Calculated properties

Compound, Symmetry, Method, Result
Ba2MgAu4In3, P-4m2, r2SCAN, energy width ΔE of the hyperbolic window 0.00 eV; mean imaginary part of the interband dielectric function from 800 to 2500 nm 31
LaPd8Ga4, I4/mmm, r2SCAN, Ga quadrupolar coupling magnitude 25.0 MHz; highest pure quadrupole resonance frequency of gallium 12.6 MHz
Ce3PuO4Cl4, P4mm, r2SCAN+U, shortest Pu–O bond length 2.35 Å; shortest Ce–O bond length 2.36 Å; shortest Pu–Cl bond length 3.10 Å; shortest Ce–Cl bond length 3.15 Å
Na2In3Ge, Cm, r2SCAN, imaginary part of the interband dielectric function at 3 eV 17; imaginary part of the interband dielectric function at 5 eV 4.0
LiTlSnTe2, C2/m, r2SCAN+rVV10, effective mass of electrons 0.25 m_e
Mn3Si, Pmm2, r2SCAN, shortest Mn–Mn bond length 2.56 Å; shortest Mn–Si bond length 2.58 Å
Han purple (BaCuSi2O6), I4/mmm, r2SCAN, mean Ba Bader volume 24.9 Å^3; mean Cu Bader volume 12.1 Å^3; mean Si Bader volume 2.8 Å^3; mean O Bader volume 15.9 Å^3
Sc5GaAl2, I4/mcm, r2SCAN, intensity reflection coefficient at 450 nm 43 %; intensity reflection coefficient at 550 nm 45 %; intensity reflection coefficient at 633 nm 50 %; intensity reflection coefficient at 650 nm 52 %